DFT results

monoclinic KSnPS₄ (P2₁/c, #14), In replacing Sn | hybrid DFT (HSE06) | (1+/1-) CTL above the VBM 1.29 eV | (1+/1-) CTL below the CBM 1.27 eV
monoclinic YAl₃N₄ (Cm, #8), (010) face, outermost layer YAl₃N₄, subsurface YAl₃N₄, from the bulk band edges | DFT (r2SCAN) | ionization potential (IP) 4.01 eV
orthorhombic Cu₂CdSiTe₂S₂ (Fmm2, #42), Mg replacing Cu | r²SCAN with HSE06 band edges | (1+/0) CTL above the VBM 1.15 eV | (1+/0) CTL below the CBM 0.02 eV
rhombohedral Zn₂P₂Se₆ (zinc phosphorus triselenide) (R3̄, #148), (0001) face, outermost layer 3 Se, subsurface P, from the bulk band edges | hybrid DFT (HSE06) | E_vac − E_CBM 3.91 eV
Nb₆Co₁₆Si₇ G phase, (111) face, outermost layer Co, subsurface 3 Co | DFT (r2SCAN) | E_vac − E_F 4.41 eV
wurtzite aluminium nitride (P6₃mc, #186), Y–Ti defect pair (Y_Al–Ti_Al) | DFT (r2SCAN) | (1+/0) CTL above the VBM 3.19 eV | (0/1-) CTL above the VBM 4.30 eV
monoclinic Cu₂GaAlSe₂S₂ (C2, #5), (111̄) face, outermost layer S, subsurface Al, from the bulk band edges | DFT (r2SCAN) | ionization potential (IP) 5.67 eV
orthorhombic SrIn₂S₄ (strontium thioindate) (Fddd, #70), Sn replacing In, site multiplicity 32, Wyckoff letter h, frac. coords 0.12 0.25 0.49 | r²SCAN+rVV10 with HSE06 band edges | (1+/0) CTL above the VBM 2.42 eV | (1+/0) CTL below the CBM 0.80 eV | (0/1-) CTL above the VBM 2.47 eV | (0/1-) CTL below the CBM 0.75 eV
orthorhombic Ba₄Nb₁₄O₂₃ (Cmmm, #65), neutral vacant Ba site, at the Ba-rich extreme | DFT (r2SCAN) | E_form 4.04 eV
tetragonal ordered Ba₀.₂₅Sr₀.₇₅S (P4/mmm, #123), (111) face, outermost layer SrS, subsurface SrS and SrS, from the bulk band edges | r²SCAN+rVV10 | E_vac − E_CBM 2.15 eV
NaAgF4 (I4/mcm), (001) surface, ending in half a plane of Ag over 2 F | DFT (r2SCAN) | perpendicular relaxation of the outermost silver atoms away from the slab's central plane -1.09 Å
Mg3CdTe4 (P-43m), (210) surface, ending in half a plane of Mg over half a plane of Te, Mg (out of MgCd) and 2 Te, from the bulk band edges | hybrid DFT (HSE06) | ionization potential (IP) 6.52 eV
BaMnSbF (P4/nmm), (101) surface, ending in Ba over MnF, from the bulk band edges | r²SCAN+rVV10 | ionization potential (IP) 2.68 eV
SiC (carborundum), migration of the Cl interstitial, 4H, +1 charge state | DFT (r2SCAN) (remark: this method missed its lab check) | (0 0 1) in-plane migration barrier 1.97 eV
monoclinic ErZn₁₁Al (C2/m, #12), neutral vacant Er site, at the Er-rich extreme | DFT (r2SCAN) | ΔE_f without atomic relaxation 3.63 eV
orthorhombic BaHgSe₂ (Pmc2₁, #26), K replacing Ba, Wyckoff position 2a (0, 0.39, 0.32) | hybrid DFT (HSE06) (remark: further charges may be stable) | (1+/1-) CTL above the VBM 0.11 eV | (1+/1-) CTL below the CBM 1.45 eV
tetragonal LaYZn₂As₂O₂ (P4mm, #99), N replacing O | DD-RSH-CAM | (0/1-) CTL above the VBM 0.01 eV | (0/1-) CTL below the CBM 1.77 eV
monoclinic CsSi(P₂O₇)F (P2₁, #4), (101̄) face, outermost layer F, subsurface Si, O and CsO₂, from the bulk band edges | hybrid DFT (HSE06) | ionization potential (IP) 8.40 eV
rhombohedral Hf₂Te₃ (R3̄, #148), neutral vacant Hf site, under Hf-rich growth conditions, 3a site at x = 0, y = 0, z = 0 | r²SCAN+rVV10 | ΔE_f without atomic relaxation 0.30 eV
rhombohedral LiTaF₆ (lithium hexafluorotantalate) (R3̄, #148), (011̄2) face, outermost layer F, subsurface 2 F, from the bulk band edges | hybrid DFT (HSE06) | E_vac − E_CBM 3.45 eV
monoclinic RbAcSnS₃ (P2₁/m, #11) | r²SCAN+rVV10 | theoretical min. direct gap 1.45 eV | theoretical band gap including spin-orbit coupling 1.34 eV
orthorhombic CoMnTe (Cmcm, #63) | r²SCAN+rVV10 | formation energy per atom -0.07 eV/atom
Bi3ScSe6 (P21/m), (001) surface, ending in Se over Se, Bi and Bi | r²SCAN+rVV10 | direction-averaged surface stress (tensile positive) 0.1 N/m
Ta₂GaC MAX phase, (101̄1) face, outermost layer C, subsurface Ga and, on the other side, outermost layer Ga, subsurface Ta | DFT (r2SCAN) | mean surface energy γ 2.37 J/m^2 | mean surface stress (f_xx + f_yy)/2 (tension positive) 1.6 N/m